DFT results

* stannite Cu2CdGeTe4, uniaxially strained by +1% along [001]: HSE calculated Eg 0.66 eV